First-principles data

formula & space group & method & interband ε2 (3 eV) & interband ε2 (5 eV) \\
\hline
V2Ru5P & Pbam & r2SCAN & 34 & 12 \\